* ordered Mg0.25Zn0.75Se [P-43m, no. 215], I_Se defect, ordered phase of the alloy: r2SCAN with HSE06 band edges (remark: this method missed its lab check) max. stable charge state q 1 e, lowest stable charge state 0.00 e
* 1T-HfS2, Ba_Hf defect: r2SCAN+rVV10 with HSE06 band edges max. stable charge state q 2 e
* 2H-MoTe2, Pt_Mo defect: r2SCAN+rVV10 with HSE06 band edges (remark: a charge may not be stable) max. stable charge state q 2 e, lowest stable charge state -2 e
* MgAl2O4 spinel, Ni_i defect: HSE06 hybrid DFT (remark: a lower state may be missing; a charge may not be stable; the carriers may be the host's own; this method missed its lab check) max. stable charge state q 3 e
* rhombohedral LaAlO3 [R-3c, no. 167], P_La defect: r2SCAN with HSE06 band edges (remark: a further charge may be stable) max. stable charge state q 2 e, lowest stable charge state 0.00 e
* ordered Ga0.25Al0.75P [P-43m, no. 215], Ar_i defect, ordered phase of the alloy: HSE06 hybrid DFT (remark: the carriers may be the host's own; a lower state may be missing; this method missed its lab check) max. stable charge state q 2 e, lowest stable charge state 0.00 e
* ordered Mg0.5Zn0.5Se [P-4m2, no. 115], Ar_i defect, ordered phase of the alloy: HSE06 hybrid DFT (remark: the carriers may be the host's own; a lower state may be missing; this method missed its lab check) max. stable charge state q 2 e, lowest stable charge state 0.00 e
* B-Nb2O5, Hf_Nb defect: HSE06 hybrid DFT max. stable charge state q 1 e, lowest stable charge state -1 e